First-principles data

Q: What does r2SCAN with spin–orbit coupling give for FeNi2 (C2/m)?
A: The orbital moments (spins along b, Fe) is 0.053 μB and the orbital moments (spins along c, Fe) is 0.056 μB.

Q: What does DFT (r2SCAN) give for Sr2Ca3Zn2 (C2/m)?
A: The field gradient Vzz (Sr) is 2.77 ×10²¹ V/m², the field gradient's asymmetry (Sr) is 0.64, the quadrupole coupling size (Sr) is 20.4 MHz, the highest NQR line (Sr) is 3.29 MHz, the field gradient Vzz (Zn) is -1.96 ×10²¹ V/m² and the field gradient's asymmetry (Zn) is 0.34.

Task: estimate the r2SCAN+rVV10 result for Au(001) deposited on YAlO3(010) (remark: this method failed a lab check: a work of adhesion's change between two substrates).
Answer: work of separation 0.54 J/m², work of adhesion (at most twice the metal's surface energy) 0.54 J/m² and contact angle 128 degrees

Task: estimate the GW (G0W0 from r2SCAN) result for Cu6TaVS8 (P-4m2).
Answer: calculated band gap 2.2 eV

Q: What does r2SCAN with spin–orbit coupling give for TlMnCrCl6 (P312)?
A: The magnetic anisotropy constant is -0.047 MJ/m³ and the magnetic anisotropy energy is -0.035 meV per magnetic atom.

Q: What does r2SCAN+rVV10 give for Ba2Ni2In (C2/m)?
A: The nearest neighbours (Ni–In) is 2.59 Å and the nearest neighbours (Ba–Ni) is 2.91 Å.

Task: estimate the DFT (r2SCAN) result for Mo2Pd3Pt (Pmm2).
Answer: field gradient Vzz (Pt) -5.83 ×10²¹ V/m² and field gradient's asymmetry (Pt) 0.47

Task: estimate the HSE06 with spin–orbit coupling result for p-type transport in SnS2 (R-3m).
Answer: Seebeck coefficient at 300 K (doping 1e+18 per cm³) 721 μV/K, Seebeck coefficient at 300 K (doping 1e+19 per cm³) 522 μV/K, Seebeck coefficient at 300 K (doping 1e+20 per cm³) 326 μV/K and Seebeck coefficient at 300 K (doping 1e+21 per cm³) 139 μV/K